amorphous Ta2O5 with 4.7 OH per nm², reaction O-H* + MoOCl4 → O-MoCl4(OH)*, 1.27 nm² cell | ωB97M-V//r²SCAN+rVV10 (remark: r2SCAN+rVV10 missed its lab check on barriers; includes a surface proton's move; one patch of a glass that a learned potential made; the slab has a lower form) | ΔE‡ (from the adsorbed state): 1.08 eV
a-SiO2 with 4.1 surface OH sites per nm², etch step (*O)2SiCl2 + HF(g) → (*O)SiCl2F + *OH (HF breaking the Si-O back bond; once the site has reacted with 1 HCl), at the silicon atom that originally has 1.60 and 1.61 Å Si-O bonds and 2.02 and 2.04 Å Si-Cl bonds, losing the 1.61 Å bond, 1.45 nm² per cell | rev-vdW-DF2//r²SCAN+rVV10 (remark: r2SCAN+rVV10 missed its lab check on barriers; one patch of a glass that a learned potential made; one site of one small amorphous model; the surface is metastable, as it has a lower form) | intrinsic activation barrier (referenced to the adsorbed reactants): 1.34 eV | relative TS energy (separated reactants = 0): 0.70 eV | E_a,rev: 1.39 eV
OH-covered a-InGaZnO4 with 6.9 OH nm⁻², reaction O-H* + MoO2Cl2 → O-MoO2Cl* + HCl (first ligand exchange), 1.16 nm² surface cell | HSE06-D3(BJ)//r²SCAN+rVV10 (remark: r2SCAN+rVV10 missed its lab check on barriers; one patch of a glass that a learned potential made) | transition-state energy relative to the adsorbed state: 0.73 eV | saddle-point energy relative to the separated reactants: -1.15 eV | reverse barrier from the adsorbed products: 0.28 eV | ΔE‡_overall, largest rise from any state to a subsequent one, desorption step included: 0.79 eV
amorphous HfO2 film surface with an areal OH density of 6.7/nm², reaction C2F3O2* + H* → CF3COOH at a full inhibitor layer of CF3COOH (bound by CF3COOH + OH* → C2O2F3* + H2O; 4.2 per nm²), 1.19 nm² supercell | HSE06-D3(BJ)//r²SCAN+rVV10 (remark: r2SCAN+rVV10 missed its lab check on layers' densities and losses; one patch of a glass that a learned potential made) | activation barrier: 1.59 eV | E_rxn, separated final state: 1.50 eV
Si(100)-(2×1) slab fully Cl-capped at the dimers, one Cl per dimer atom, etch step (*Si)2GeCl2 + Cl2(g) → (*Si)GeCl3 + *SiCl (Cl2 breaking the Ge-Si back bond; once the site has reacted with 1 Cl2; Ge in place of the reacting Si atom), 1.18 nm² surface cell | RPBE//r²SCAN+rVV10 (remark: r2SCAN+rVV10 missed its lab check on barriers; a lower path may exist; includes the strain of a crowded layer) | ΔE‡ relative to the adsorbed state: 1.20 eV | transition-state energy vs. reactants at infinite separation: 1.29 eV | reverse reaction barrier: 2.42 eV | E_a,overall (largest rise from any state to a later one): 1.29 eV
(100)-oriented Si0.5Ge0.5 with a 2×1 surface whose dimer atoms each carry one Cl, etch step (*Ge)2(*GeCl)SiCl + HCl(g) → (*Ge)2SiCl2 + *GeHCl (HCl breaking the Si-Ge dimer bond), at the silicon atom that originally has one 2.04 Å Si-Cl bond and 2.38, 2.39 and 2.46 Å Si-Ge bonds, losing the 2.46 Å bond, 1.22 nm² per cell | HSE06-D3(BJ)//r²SCAN+rVV10 (remark: r2SCAN+rVV10 missed its lab check on barriers; one random arrangement of the alloy) | intrinsic activation barrier (referenced to the adsorbed reactants): 1.78 eV | relative TS energy (separated reactants = 0): 1.60 eV | E_a,rev: 1.71 eV | overall activation barrier ΔE‡ (largest uphill difference between any state and a subsequent one): 1.78 eV
amorphous Al2O3 film surface with an areal OH density of 7.2/nm², reaction OH* + AcOH → OAc* + H2O (AcOH = acetic acid), 1.11 nm² supercell | r²SCAN+rVV10 (remark: this method missed its lab check on barriers; includes a surface proton's move; one patch of a glass that a learned potential made; the slab has a lower form) | ΔE‡ (from the adsorbed state): 0.60 eV
hydroxylated monoclinic ZrO2(-111) with 4.5×10¹⁴ cm⁻² bridging OH groups, reaction O-H* + HfCl4 → O-HfCl3* + HCl (first ligand exchange), 1.33 nm² surface cell | r²SCAN+rVV10 (remark: this method missed its lab check on barriers; a more strongly bound state lies off this path) | transition-state energy relative to the adsorbed state: 0.91 eV
clean InN(0001) with N adatoms, reaction 2 N (adatoms) → N2(g) (desorption of a group V dimer) at two adatoms in neighbouring hollows (bare N and bare N), not counting the cost of moving one adatom there from the 2×2 pattern, 1.30 nm² cell | RPBE//r²SCAN+rVV10 (remark: not checked against measurements; a spin crossing wasn't calculated) | activation energy: 1.75 eV | reverse barrier from the adsorbed products: 4.94 eV
Cu native-oxide surrogate, Cu2O(100) with 5.6 bridging OH per square nanometer, reaction O-H* + RuCp2 → O-Ru(C5H5)* + CpH (RuCp2 = bis(cyclopentadienyl)ruthenium), 1.43 nm² supercell | rev-vdW-DF2//r²SCAN+rVV10 (remark: r2SCAN+rVV10 missed its lab check on barriers) | ΔE‡ (from the adsorbed state): 2.04 eV | E_TS − E(separated reactants): 1.39 eV
clean Ru(0001) surface, reaction RuO4 → RuO3* + O* at a full inhibitor layer of ethanethiol (bound by EtSH → C2H5S* + ½ H2; 6.3 per nm²), less one molecule per cell,, 1.57 nm² supercell | rev-vdW-DF2//r²SCAN+rVV10 (remark: not checked against measurements; an unconfirmed saddle; its electronic state is in doubt; the inhibitors move aside, over an unknown barrier) | ΔE‡ (from the adsorbed state): 0.33 eV
F/NH-terminated amorphous Si3N4 (4.3 F nm⁻², 4.3 NH nm⁻²), reaction Ru(tmm)(CO)3 → Ru(tmm)(CO)2* + CO (Ru(tmm)(CO)3 = tricarbonyl(trimethylenemethane)ruthenium), 1.16 nm² supercell | r²SCAN+rVV10 (remark: this method missed its lab check on barriers; its edge-sharing tetrahedra may be unusually reactive; one patch of a glass that a learned potential made; the slab has a lower form) | ΔE‡ (from the adsorbed state): 1.88 eV | E_TS − E(separated reactants): 1.21 eV
4H-polytype SiC(0001) otherwise covered by H, reaction BH2* → BH* + H* (decomposition of an adsorbed fragment; the group's H moves to a surface Si atom that is two bonds from its site) at two neighbouring top atoms (Si-BH2 and bare Si), 0.98 nm² surface cell | rev-vdW-DF2//r²SCAN+rVV10 (remark: r2SCAN+rVV10 missed its lab check on barriers) | activation energy: 0.66 eV | E_a,rev: 0.13 eV
bare Cu(111), reaction HCOOH → CHO2* + H* (by C-H scission), 0.88 nm² cell | optB88-vdW//r²SCAN+rVV10 (remark: r2SCAN+rVV10 missed its lab check on barriers) | ΔE‡ (from the adsorbed state): 1.30 eV | E_TS − E(separated reactants): 0.85 eV
pristine wurtzite ZnO(10-10), etch step CHF3(g) → CHF2 (on 1 O) + F (on 2 Zn) (CHF3 breaking its C-F bond), 1.34 nm² surface cell | RPBE//r²SCAN+rVV10 (remark: not checked against measurements; a lower path may exist) | intrinsic activation barrier (referenced to the adsorbed reactants): 2.04 eV | relative TS energy (separated reactants = 0): 2.12 eV | E_a,rev: 2.47 eV | overall activation barrier ΔE‡ (largest uphill difference between any state and a subsequent one): 2.12 eV
(100)-oriented TiN with a clean surface, etch step Cl2(g) → 2 Cl (each on 1 Ti) (Cl2 breaking its Cl-Cl bond), 1.16 nm² surface cell | r²SCAN+rVV10 (remark: not checked against measurements; no saddle was found) | energy barrier from the start of the reaction path: 0.00 eV